First-principles data

HSE gives ZnCdCaS3 (P3m1) (-1% biaxial strain parallel to (0001)) a calculated band gap of 2.41 eV. r²SCAN predicts that ZrHfSr2O6 (P4/mmm) (under an applied pressure of 6 GPa) has a calculated band gap of 4.17 eV.